one Ru atom adsorbed on two Zn monolayers grown pseudomorphically on Cu(111) was studied in r2SCAN+rVV10 (remark: functionals disagree on its spin; the added element's arrangement is assumed), where its closest Zn separation at the diffusion saddle point (lowest-barrier hop) equals 2.44 Å, its height above the topmost atom of the clean surface at the saddle point of the lowest-barrier hop equals 1.71 Å, its atoms-in-molecules (AIM) charge at the saddle point of the minimum-barrier hop equals -0.12 e and its adatom local spin magnetic moment, magnitude, by Hirshfeld analysis at the saddle of the minimum-barrier hop equals 2.19 μB.